Calculated properties

According to DFT (PBEsol), wurtzite GaN with Ca on 8.33% of the cation sites and Ti on 8.33% of the cation sites (stress-free, one quasi-random Ga40Ca4Ti4N48 cell) (remark: not checked against measurements) has an electromechanical coupling coefficient k_t² of 3.6 %. At the DFT (r2SCAN) level, wurtzite-type GaN with ytterbium substituted on 25% of the cation sites (stress-free, Ga36Yb12N48 SQS supercell, one configuration) (remark: not checked against measurements) shows an electromechanical coupling coefficient k_t² of 7.5 %. At the DFT (LDA) level, wurtzite-type GaN with indium substituted on 16.7% of the cation sites (stress-free, Ga40In8N48 SQS supercell, one configuration) (remark: not checked against measurements) shows an electromechanical coupling coefficient k_t² of 2.1 %. At the DFT (r2SCAN) level, wurtzite-type ZnO with magnesium substituted on 33.3% of the cation sites ((0001) growth plane, -2% biaxial strain, disorder represented by a single quasi-random Zn32Mg16O48 supercell) (remark: not checked against measurements) shows an electromechanical coupling coefficient k_t² of 6.8 %. At the DFT (PBEsol) level, wurtzite-type Al0.67Sc0.33N with gallium substituted on 16.7% of the cation sites ((0001) growth plane, -3% biaxial strain, disorder represented by a single quasi-random Al24Sc16Ga8N48 supercell) (remark: the same calculation in r2SCAN+rVV10 missed its lab check) shows an electromechanical coupling coefficient k_t² of 5.7 %. At the DFT (LDA) level, wurtzite Al0.75Sc0.25N with 4.17% Mg and 4.17% Zr on the cation sublattice (stress-free, Al32Sc12Zr2Mg2N48 SQS supercell, one configuration) (remark: the same calculation in r2SCAN+rVV10 missed its lab check) shows an electromechanical coupling coefficient k_t² of 23.3 %. At the DFT (PBEsol) level, wurtzite-type BeO with magnesium substituted on 25% of the cation sites (stress-free, Be36Mg12O48 SQS supercell, one configuration) (remark: not checked against measurements) shows an electromechanical coupling coefficient k_t² of 6.5 %. At the DFT (r2SCAN) level, wurtzite AlN with Si on 18.8% of the cation sites and compensating vacancies on 6.25% of the cation sites (stress-free, one quasi-random Al36Si9N48 cell) (remark: the same calculation in r2SCAN+rVV10 missed its lab check) shows an electromechanical coupling coefficient k_t² of 6.5 %.